HSE06-D3(BJ)//r2SCAN+rVV10 run on amorphous SiO2 with 4.1 F per nm², etch step (*O)SiF3 + HF(g) + HF(g) → *OH + HF(g) + SiF4(g) (HF breaking the last Si-O back bond, with a second HF as the proton's relay; once the site has reacted with 2 HF), at the Si that starts bonded to F at 1.56, F at 1.57, F at 1.57 and O at 1.60 Å, whose 1.60 Å bond breaks, 1.45 nm² cell (remark: one edge is a state of the slab's back; one patch of a glass that a learned potential made; one site of one small amorphous model; the surface is metastable, as it has a lower form) finished: vacuum-referenced energy of the slab's lowest unoccupied state after reaction and desorption of any volatile product = -1.83 eV
HSE06-D3(BJ)//r2SCAN+rVV10 run on hydrogen-terminated silicon (110) with one Si-H bond per top-layer atom, etch step (*Si)(*SiH)2Si• + CHF3(g) → (*Si)(*SiH)2SiF + CHF2(g) (the dangling bond taking F from CHF3), simulation cell of 1.25 nm² (remark: its k-points omit Γ, so the gap may be too wide) finished: vacuum-referenced energy of the slab's lowest unoccupied state after reaction and desorption of any volatile product = -3.18 eV
HSE06-D3(BJ)//r2SCAN+rVV10 run on β-phase Si3N4(0001) at coverages of 6.0 NH2 nm⁻² and 6.0 NH nm⁻², reaction N-H* + SiMe2(OMe)2 → N-SiMe2(OMe)* + MeOH (first ligand exchange), in-plane supercell area of 1.50 nm² finished: vacuum-referenced LUMO level of the slab after the step and desorption of any gaseous product = -0.70 eV
HSE06-D3(BJ)//r2SCAN+rVV10 run on Si0.5Ge0.5(100) surface with OH on the Si atom and H on the Ge atom of every dimer, on alternating sides of the dimer row, etch step (*GeH)(*Si)2Si(OH) + HF(g) + HF(g) → (*GeH)(*Si)2SiF + HF(g) + H2O(g) (HF replacing OH, with a second HF as the proton's relay), Si site, nearest neighbors before the step: O 1.66 Å, Si 2.35 Å, Si 2.36 Å, Ge 2.47 Å, bond broken: 1.66 Å, cell area: 1.22 nm² (remark: its k-points omit Γ, so the gap may be too wide; one random arrangement of the alloy) finished: vacuum-referenced energy of the slab's lowest unoccupied state after reaction and desorption of any volatile product = -3.37 eV
r2SCAN+rVV10 run on SiC (4H polytype, (11-20) face, H-covered), reaction Al(CH3)3(g) + H* → Al(CH3)2* + CH4(g) (exchange with a surface group; the two bonds swap partners) at a surface Si atom, in-plane supercell area of 1.07 nm² (remark: its k-points omit Γ, so the gap may be too wide) finished: vacuum-referenced LUMO level of the slab after the step and desorption of any gaseous product = -1.93 eV